Computed values

| Formula | Symmetry | System | Theory | Remark | Result |
|---|---|---|---|---|---|
| gas-phase dissociative ionization e⁻ + Se(vinyl) → Se⁺ + C2H3 + 2 e⁻ | - | - | B2GP-PLYP-D3(BJ)//ωB97X-D3(BJ) | not checked against measurements | 0 K thermochemical threshold energy 12.79 eV |
| CH₃NC/Mo(111) | - | - | rev-vdW-DF2 | this method missed its lab check | ΔEf (vs. CH₄(g), NH₃(g), H₂(g)) 1.41 eV |
| (2×1)-reconstructed Si₀.₅Ge₀.₅(100) surface with every dimer atom capped by a single H, after adsorbing 0.8 × 10¹⁴ O atoms/cm² | - | 1.23 nm² cell | r2SCAN+rVV10 | a rebuilt layer, which a real surface needn't reach; one random arrangement of the alloy | back bonds broken per computational cell 1 |
| near-interface arsenic vacancy at the Al₂O₃/In₀.₅Ga₀.₅As(001) interface with cation termination | - | 1.9 Å into the In0.5Ga0.5As from interface 2, the lower cation-terminated (001) face of In0.5Ga0.5As against Al2O3, at a site bonded to 2 Ga + 2 In, Fermi level at the VBM of In0.5Ga0.5As, against grey As | HISS | one site in one model; includes a wider rearrangement of the stack; not checked against measurements | ΔHf (q = +1) 1.58 eV; ΔHf (q = 0) 2.61 eV; ΔHf (q = -1) 3.57 eV; ΔHf (q = -2) 5.42 eV |
| amorphous In-Ga oxide (In:Ga = 3:1) | - | Ga atom (bonded to 4 O; 3.69 Å from the defect) at interstitial H (charge -1; as a hydroxyl; nearest metals In at 2.7 Å, In at 2.7 Å, In at 2.7 Å, Ga at 2.8 Å and In at 3.2 Å) | r2SCAN | such values missed their lab check; a learned potential made the glass; metals trap two of the electrons, and in HSE06 such forms are almost never as stable as charge +1; includes a lasting rearrangement of the glass | nuclear quadrupole coupling constant C_Q of ⁷¹Ga 11.6 MHz; ηQ 0.48 |
| La-doped wurtzite AlN with La on 8.33% of cation sites | - | stress-free, one quasi-random Al44La4N48 cell | r2SCAN+rVV10 | - | mass density 3.761 g/cm3; effective polar phonon wavenumber perpendicular to c 590 cm^-1; effective polar phonon frequency along c 532 cm^-1 |
| gaseous IrCl3Br | - | name: bromotrichloroiridium | CCSD(T)//ωB97X-D3(BJ) | not checked against measurements; a ground state's spin is unsure | ionisation energy (vertical) 10.24 eV; adiabatic ionisation energy 9.15 eV; VEA 4.38 eV; adiabatic electron affinity 4.63 eV |
| Cu substituting for Al at the coincidence interface of Al-terminated θ-CuAl2(001) with two sheets of graphene | - | one antisite atom per 1.08 nm², matched at 3:20 surface cells, rotated by 15°, graphene strained by 3.5% and -0.4% | rev-vdW-DF2 | not checked against measurements; an idealized interface, with no sites tried inside the graphene | solute binding energy at the most stable site relative to a substitutional site in bulk CuAl₂, negative if bound -0.15 eV |
| Ir2 cluster adsorbed on clean MgO(100) | - | unreacted with the surface | PBEsol | the same calculation in r2SCAN+rVV10 missed its lab check | energy of the heaped or upright form less the flat-lying form 0.05 eV |
| isolated neutral K–Ga atom pair | - | lowest electronic state found, relative to the separate atoms | scalar-relativistic CCSD(T) | not checked against measurements | energy relative to the separated atoms at R = 1.1 Å 65.58 eV; energy relative to the separated atoms at R = 1.2 Å 44.63 eV; energy relative to the separated atoms at R = 1.3 Å 30.62 eV; energy relative to the separated atoms at R = 1.4 Å 21.27 eV; energy relative to the separated atoms at R = 1.5 Å 15.00 eV; energy relative to the separated atoms at R = 1.6 Å 10.73 eV |
| a-SiO₂ with an OH site density of 4.1 sites/nm² | - | reaction O-[C4H12NSi]* + MoO2Cl2 → O-MoOCl2(O[C4H12NSi])* at a full inhibitor layer of bis(dimethylamino)dimethylsilane (bound by SiMe2(NMe2)2 + H* → SiC4H12N* + C2H7N; 2.1 per nm²), less one molecule per cell,, 1.45 nm² cell | optB88-vdW//r2SCAN+rVV10 | not checked against measurements; one patch of a glass that a learned potential made; the reference layer relaxed to a lower form; the slab has a lower form | reaction energy before product desorption, relative to the separated reactants -0.45 eV |
| gaseous SbMe3 | - | name: trimethylantimony | r2SCAN-D4//ωB97X-D3(BJ) | not checked against measurements | ionisation energy (vertical) 8.27 eV; adiabatic ionisation energy 7.80 eV |
| substrate-free HfO₂ film with a thickness of 8 cation layers, cut parallel to the (101) plane of the polar Pca21 crystal | - | polar axis c, with 4 H2O taken up on each face and 1 × (H⁺ taken off on the positive face and H⁺ added on the negative face) per 36 Å² cell | one-shot HSE06 on r2SCAN+rVV10 orbitals and geometries | this method missed its lab check; some molecules are loosely bound and turn easily; sensitive to the arrangement of H; the k-mesh can miss a band edge | depth of the bulk valence band maximum below the vacuum level of the positive polar face 7.27 eV; bulk-referenced IP on the negative side of the polarization 5.67 eV |
| substrate-free ZrO₂ film 6 cation layers thick, cut parallel to the (010) plane of the monoclinic P21/c crystal | - | with 1 × (O added as a peroxide) on each face per 27 Å² cell | HSE06 on r2SCAN+rVV10 geometries | this method missed its lab check; the k-mesh can miss a band edge | mean bulk-based ionization potential (IP) of the top and bottom surfaces 8.85 eV |
| defect-free O site near the all-amorphous interface of HfO₂ on In₂O₃ | - | 3.0 Å into the amorphous HfO2 from interface 2, total charge +1, reaction: O-H → H on another O, sought towards the channel's middle | r2SCAN | one path at one site in one model; only H's modes are counted; not checked against measurements | ZPE correction to the forward barrier (H) -0.146 eV; zero-point correction to the forward migration or reaction barrier for ²H -0.103 eV; zero-point contribution to the barrier of the back reaction with hydrogen -0.138 eV; zero-point energy correction to the reverse barrier for deuterium -0.098 eV; zero-point vibrational energy (ZPVE) correction to the energy of reaction, with H -0.008 eV; ΔE_ZPE (reaction, D) -0.006 eV |
| P at the Σ11 (113)[1-10] symmetric tilt grain boundary in fcc Cu | - | most stable site, one solute atom per 0.85 nm² | r2SCAN | - | nearest Cu neighbor distance of the P solute 2.35 angstrom; P solute charge from Bader analysis -0.55 e; Voronoi volume of the P solute 11.6 Å3 |
| hydrogenated amorphous silicon nitride (a-SiN:H, 20 at.% H, Si₄₄N₆₂H₂₆ supercell) | - | one N2 molecule, at one cell's bottleneck, in a ring of 6 Si and 6 N atoms, centred 1.07 Å from the nearest atom of the undisturbed glass, closest contact N to H 2.14 Å | r2SCAN+rVV10 | not checked against measurements; the glass is a bond-switching model; for the intact gas, which may also react with the glass | gas permeation barrier, taken as the maximum insertion energy along the easiest path through the glass with respect to the free gas 3.63 eV; diffusion barrier (highest point on the lowest-barrier path through the glass, relative to the lowest-energy site) 3.99 eV; ΔZPE (permeation barrier) 0.06 eV |
| surface reaction CHCHCHCC_ads → C₂H₂_ads + CHCC_ads on NbSi₂(101̄2), Si termination | - | - | harmonic transition-state theory on RPBE//rev-vdW-DF2 | the barrier may be far too high, as the path may not begin at the reactant's lowest pose | log10 of the forward rate coefficient in s⁻¹ at 200 °C -3.1; log10 of the forward rate coefficient in s⁻¹ at 300 °C -0.2; log10 of the forward rate coefficient in s⁻¹ at 400 °C 1.9 |
| hexafluorobutadiene adsorbed on hydroxylated bixbyite Y2O3(111), with 3.1 bridging OH per nm² | - | coverage 0.52 per nm², intact | rev-vdW-DF2//r2SCAN+rVV10 | not checked against measurements; at best metastable, as a reacted form is lower in r2SCAN+rVV10 | Ead (negative values indicate attraction to the surface) -1.82 eV |
| 3C-SiC | F-43m | Be on Si's site, in its lowest form at each charge | r2SCAN | the spin is unsure; not checked against measurements | algebraically smallest eigenvalue of Pij, the elastic dipole tensor, in the 0 charge state (positive if the crystal expands) -2.5 eV; intermediate principal elastic dipole component, charge 0 (sign convention: positive = expansive) -1.8 eV; P1 in the 0 charge state (elastic dipole principal values ordered P1 ≥ P2 ≥ P3, positive for dilatation of the crystal) 2.4 eV |
| reaction Ti(CH3CH(CH3)O)2* + H* → Ti(CH3CH(CH3)O)* + CH3CH(CH3)OH* on Si-terminated C49-TiSi2(021) (axes a < c < b) | - | - | harmonic transition-state theory on optB88-vdW//rev-vdW-DF2 | the same calculation in rev-vdW-DF2 missed its lab check on barriers; the surface itself rearranges; only an estimate, as no saddle converged | common logarithm of the rate constant of the forward reaction in s⁻¹ per site, at 200 °C and unit coverages -4.6; common logarithm of the rate constant of the forward reaction in s⁻¹ per site, at 300 °C and unit coverages -1.3; common logarithm of the rate constant of the forward reaction in s⁻¹ per site, at 400 °C and unit coverages 1.1 |
| wurtzite AlN with Zn on 8.33% of the cation sites and Ti on 8.33% of the cation sites | - | (0001) film at +1% biaxial strain, one quasi-random Al40Zn4Ti4N48 cell, single domain | LDA | not checked against measurements | stiffness tensor element c11 350 GPa; stiffness tensor element c12 137 GPa; stiffness tensor element c13 121 GPa; stiffness tensor element c33 288 GPa; stiffness tensor element c44 108 GPa |
| nearest-neighbor N_Se–N_Se pair on opposite sides of a free-standing 2H-WSe₂ monolayer | - | - | r2SCAN+rVV10 | such values missed their lab check | E(0/1−) - E_VBM 1.00 eV; E_CBM - E(0/1−) 0.71 eV; Fermi-level position of the 0/-1 charge-state transition, with the vacuum level as zero -4.35 eV; E(1−/2−) - E_VBM 1.50 eV; E_CBM - E(1−/2−) 0.20 eV; Fermi-level position of the -1/-2 charge-state transition, with the vacuum level as zero -3.84 eV |
| hydrogen-passivated (2×1) reconstruction of the silicon (001) surface, outside the reaction site | - | reaction Si2H6(g) → SiH3* + SiH3* (dissociative adsorption; SiH3 goes to the As atom and SiH3 to the Si atom) at the two atoms of one dimer (bare Si and bare As), 2.36 nm² cell | transition-state theory on rev-vdW-DF2//r2SCAN+rVV10 | r2SCAN+rVV10 missed its lab check on barriers | log10[k(800 °C)/s⁻¹], starting from the adsorbed state 10.5; log10[k(1000 °C)/s⁻¹], starting from the adsorbed state 10.8 |